First-principles data

Task: estimate the rVV10 result for PbSnSi2Se6 [P312, #149] (remark: without LO-TO splitting).
Answer: top optical phonon 477 cm-1

Task: estimate the rVV10 result for RhBr3 [C2/m] (remark: without LO-TO splitting).
Answer: top optical phonon 238 cm-1

Q: What does PET-OMat-S (machine-learned potential) give for LuScSe2 [P4/mmm] (remark: without LO-TO splitting)?
A: The top optical phonon is 207 cm-1.

Task: estimate the PET-OMat-S (machine-learned potential) result for La2MgNa [Pmm2, #25] (remark: without LO-TO splitting).
Answer: top optical phonon 169 cm-1

Q: What does r2SCAN+D3(BJ) give for CsLiZnSe2 [I-4m2] (on the lattice of CsLiZnS2) (remark: without LO-TO splitting)?
A: The top optical phonon is 422 cm-1.

Q: What does DFT-PBEsol give for PdNi2Co [R-3m, #166] (remark: without LO-TO splitting)?
A: The top optical phonon is 300 cm-1.

Task: estimate the DFT-HSE06 result for Cu2ScCaGe2 [P-3m1, #164] (remark: without LO-TO splitting).
Answer: top optical phonon 249 cm-1

Q: What does PET-OMAD-S (machine-learned potential) give for LaRh2Si2N [I4/mmm] (+1.5% biaxial strain in the (100) plane) (remark: without LO-TO splitting)?
A: The top optical phonon is 934 cm-1.

Task: estimate the DFT-PBEsol result for Fe3VZr2 [R-3m, #166] (under an applied pressure of 4 GPa) (remark: without LO-TO splitting).
Answer: top optical phonon 342 cm-1

Q: What does HSEsol give for Ta3As [Pm-3n, #223] (in the V3As lattice) (remark: without LO-TO splitting)?
A: The top optical phonon is 370 cm-1.

Task: estimate the PET-OMat-S (machine-learned potential) result for InTi2ZrB [P4/mmm, #123] (remark: without LO-TO splitting).
Answer: top optical phonon 640 cm-1

Task: estimate the r2SCAN+D3(BJ) result for Al2AgCuC2O2Cl8 [P1, #1] (remark: without LO-TO splitting).
Answer: top optical phonon 2200 cm-1